Simulation summary

At the harmonic transition-state theory on rev-vdW-DF2 level, the reaction Hf(CH3)(NH2)Cp2* → Hf(CH3)Cp2* + NH2* on Hf/N-terminated HfN(100) (remark: this method missed its lab check on barriers) shows a log10(k_1/s⁻¹), forward step, T = 200 °C of 4.7, a log10(k_1/s⁻¹), forward step, T = 300 °C of 6.2, a log10(k_1/s⁻¹), forward step, T = 400 °C of 7.3 and a 300 °C reverse rate constant per site at unit coverages, log10(k/s⁻¹) of 10.3.